Computed values

Rh(EtCp)(cod) adsorbed on Rh(100), cod: 1,5-cyclooctadiene by detailed balance with unit sticking on rev-vdW-DF2 (remark: this method missed its lab check on binding energies; an adsorbed state has a lower form, perhaps behind a barrier) -> log10 of the desorption rate constant in s⁻¹ (200 °C) -3.4, log10 of the desorption rate constant in s⁻¹ (300 °C) 0.3, log10 of the desorption rate constant in s⁻¹ (400 °C) 2.8
Al(C2H5)3 adsorbed on Al/Cu-terminated θ-CuAl2(101) by detailed balance with unit sticking on optB88-vdW//rev-vdW-DF2 (remark: the same calculation in rev-vdW-DF2 missed its lab check on binding energies; some starts fell apart, so it may be short-lived) -> log10 of the desorption rate constant in s⁻¹ (200 °C) 5.5, log10 of the desorption rate constant in s⁻¹ (300 °C) 7.6, log10 of the desorption rate constant in s⁻¹ (400 °C) 9.1
Al(C$_{2}$H$_{5}$)Cl$_{2}$ on Al/Cu-terminated η2-CuAl(001) (axis setting b < c < a) by detailed balance with unit sticking on r²SCAN+rVV10//rev-vdW-DF2 (remark: the same calculation in rev-vdW-DF2 missed its lab check on binding energies) -> log10 of the desorption rate constant in s⁻¹ (200 °C) -6.2, log10 of the desorption rate constant in s⁻¹ (300 °C) -2.1, log10 of the desorption rate constant in s⁻¹ (400 °C) 0.8
Al(N(CH$_{3}$)$_{2}$)2F adsorbed on Al-terminated D0₂₃-ZrAl$_{3}$(110) by detailed balance with unit sticking on RPBE//rev-vdW-DF2 (remark: the same calculation in rev-vdW-DF2 missed its lab check on binding energies) -> log10 of the desorption rate constant in s⁻¹ (200 °C) 2.5, log10 of the desorption rate constant in s⁻¹ (300 °C) 5.5, log10 of the desorption rate constant in s⁻¹ (400 °C) 7.6
AlCl₃ adsorbed on the Al-terminated NiAl(100) surface by detailed balance with unit sticking on r²SCAN+rVV10//rev-vdW-DF2 (remark: the same calculation in rev-vdW-DF2 missed its lab check on binding energies) -> log10 of the desorption rate constant in s⁻¹ (200 °C) -13.8, log10 of the desorption rate constant in s⁻¹ (300 °C) -8.6, log10 of the desorption rate constant in s⁻¹ (400 °C) -5.0
AlClF$_{2}$(ads) on RuAl(110) with Al/Ru termination by detailed balance with unit sticking on RPBE//rev-vdW-DF2 (remark: the same calculation in rev-vdW-DF2 missed its lab check on binding energies; some starts fell apart, so it may be short-lived) -> log10 of the desorption rate constant in s⁻¹ (200 °C) 5.2, log10 of the desorption rate constant in s⁻¹ (300 °C) 7.2, log10 of the desorption rate constant in s⁻¹ (400 °C) 8.5